Computed values

Mo3TiCN3 in P3m1, F at the C position (next to 3 Mo and 3 Ti), 25% F by r2SCAN => mean distance from the doped site to its 6 nearest neighbours 2.448 Å, change in volume per atom 4.474 %
ZnGaInO4 in R3m, (11-20)-oriented surface, 6.6 Å film by AM05 => ionization energy 6.22 eV
Ni2CoFe in Pmmm, (110)-oriented surface, 4.0 Å film by PBE (remark: doubtful: it includes the strain energy of another functional's geometry) => surface energy 1.90 J/m2
Mg2Li3 in C2/m, (110)-oriented surface, 9.1 Å film by r2SCAN => work function 3.22 eV
Ga5AlSb6 in P3m1 by TPSS => theoretical widest gap near the Fermi level 0.232 eV, theoretical gap between filled and empty levels 0.232 eV
B4Al4P6SbAs in Imm2 by SCAN (remark: doubtful: it includes the strain energy of another functional's geometry) => energy of mixing from B2Al2P3As and B2Al2P3Sb in the Amm2 structure 3.784 meV/atom
TiSi2-type TiGe2 by PBEsol => density of states within about 0.2 eV of the Fermi level 0.356 states/eV per atom
SnZnCTe in R3m, (11-20)-oriented surface, 5.7 Å film by WC => surface energy 0.46 J/m2